{"formula": "trigonal Pb₂TeCl₂", "sg": "P3̄m1", "xc": "r²SCAN+rVV10", "theoretical density [g/cm³]": 6.58, "formation energy ΔE_cp relative to the most competing phases [meV atom⁻¹]": 58, "cohesive energy per atom [eV/atom]": 3.28}